crystal	space group	system	theory	remark	highest zone-center phonon [cm-1]
LaCu$_{2}$Si$_{2}$	I4/mmm, No. 139	-	r2SCAN meta-GGA	without LO-TO splitting	367
PtIrSi	F$\bar{4}$3m, No. 216	-	MACE-MPA-0 (machine-learned potential)	without LO-TO splitting	183
WPCl	-	2D sheet	GGA-PBE	without LO-TO splitting	389
In$_{3}$GaSb$_{2}$P$_{2}$	Cmm2, No. 35	at 4 GPa	r2SCAN meta-GGA	without LO-TO splitting	325
RuCuNb2	P4/mmm	-	GGA-PBEsol	without LO-TO splitting	216
GaB3N2P2	Imm2	+1.6% biaxial strain in the (010) plane, other dimensions held	GFN1-xTB (tight binding)	without LO-TO splitting	1176
SnSeTe	-	2D sheet, +2.4% biaxial strain in its plane	GGA-PBEsol	without LO-TO splitting	211
β′-MgAg	-	-	r2SCAN meta-GGA	without LO-TO splitting	206